Computed values

Mg solute at the Σ5(310)[001] STGB in fcc Rh, areal solute density 1/0.91 nm⁻² / r2SCAN (remark: this method missed its lab check) / segregation energy at the most stable site, relative to a substitutional site in bulk Rh (negative = favorable segregation) -0.48 eV